Simulation summary

Task: estimate the PBEsol on r2SCAN geometries result for amorphous Ru72B28 with one Ru atom replaced by Sn (average over sites) (remark: not checked against measurements; a learned potential made the glass; only 1 site gave a value; sites were chosen for an easy hop of the host's atom).
Answer: ΔE‡ for the hop into a neighboring Ru vacancy 0.46 eV

Q: What does RPBE on r2SCAN geometries give for amorphous Ru72B28 with one Ru atom replaced by B (average over sites) (remark: not checked against measurements; a learned potential made the glass; sites were chosen for an easy hop of the host's atom)?
A: The ΔE‡ for the hop into a neighboring Ru vacancy is 0.95 eV.